Within r2SCAN ΔSCF on r2SCAN+rVV10 geometries, a surface Hf atom (bonded to 6 O, and to F of the adsorbate; 1.7 Å below the adsorbate-free surface's top heavy atom; Hf-O 2.12 to 2.26 Å, Hf-adsorbate F 1.97 Å; one of 2 alike) beside reacted NF3 (split into FN (on O) and 2 × F (on Hf)) on OH-terminated m-HfO₂(-111) (terminal OH: 2.3 nm⁻², bridging OH: 2.3 nm⁻²) (adsorbed at an areal density of 0.76/nm²) (remark: its lab check passed, but had no case like this; other products may be lower; less sure for a transition metal in a compound) is found to have a Hf 4f7/2 BE shift from the substrate signal of 0.04 eV, an initial-state Hf 4f7/2 chemical shift referenced to the substrate signal of -0.17 eV and a final-state term of ΔE_B(Hf 4f7/2) relative to the substrate peak of 0.21 eV.